Rh (111)–α-cristobalite-structured SiO2 (001) interface / r2SCAN+rVV10 with HSE06 band edges / electron barrier 3.76 eV
CdSe (10-10)/TiN interface / r2SCAN with HSE06 band edges (remark: this method failed a lab check: a barrier's change between two contacts on one III–V crystal; this method failed a lab check: a barrier's change between two nitrides or other such compounds on Si or Ge) / electron barrier -0.11 eV / hole barrier 1.53 eV
VN on Ge(110) / r2SCAN with HSE06 band edges (remark: this method failed its lab check) / electron barrier 0.76 eV / hole barrier -0.11 eV
cubic SrPd2 (110)/cubic GaAs (110) contact / r2SCAN+rVV10 with HSE06 band edges (remark: this method failed a lab check: a barrier's change between two metals on one substrate) / electron barrier 0.77 eV / hole barrier 0.54 eV
Ir (001)–Sr-terminated SrSnO3 (010) interface / r2SCAN+rVV10 with HSE06 band edges / electron barrier 0.86 eV
Im-3m W(100) on Ia-3 In2O3(100) / r2SCAN+rVV10 with HSE06 band edges (remark: this method failed a lab check: a barrier's change between two metals on one substrate) / electron barrier -0.41 eV / hole barrier 3.01 eV
Cd (0001)–single-layer α-In2Se3 (tetrahedral In down) interface / r2SCAN+rVV10 with HSE06 band edges (remark: this method failed a lab check: a barrier's change between two contacts, against spectra) / electron barrier 0.085 eV / hole barrier 1.453 eV
P63/mmc V2AlC(0001) on P21/c As2Se3(010) / r2SCAN+rVV10 with HSE06 band edges (remark: this method failed a lab check: a barrier's change between two metals on one substrate) / electron barrier 1.52 eV / hole barrier 0.45 eV
ZnO (0001)/HfMo2 interface / r2SCAN with HSE06 band edges (remark: this method failed its lab check) / electron barrier -0.04 eV / hole barrier 2.54 eV
orthorhombic Ti3B4 (001)/tetragonal AgAuF4 (101) contact / r2SCAN+rVV10 with HSE06 band edges (remark: this method failed a lab check: a barrier's change between two metals on one substrate) / electron barrier 0.62 eV / hole barrier 1.68 eV
Sc (0001)–KBr (110) interface / r2SCAN+rVV10 with HSE06 band edges / electron barrier 0.74 eV
4H-SiC (0001)/TaGe2 interface / r2SCAN with HSE06 band edges (remark: this method failed its lab check) / electron barrier 1.35 eV / hole barrier 1.79 eV
cubic LuRh2 (110)/cubic In2O3 (110) contact / r2SCAN+rVV10 with HSE06 band edges (remark: this method failed a lab check: a barrier's change between two metals on one substrate) / electron barrier -0.34 eV / hole barrier 2.94 eV
O-terminated diamond (111)/Y interface / r2SCAN with HSE06 band edges (remark: this method failed its lab check) / electron barrier 4.29 eV / hole barrier 1.01 eV
GaN (000-1)/ZrB12 interface / r2SCAN with HSE06 band edges (remark: this method failed its lab check) / electron barrier -0.05 eV / hole barrier 3.20 eV
Ge (001)/VPd2 interface / r2SCAN with HSE06 band edges (remark: this method failed its lab check) / electron barrier 0.66 eV / hole barrier -0.01 eV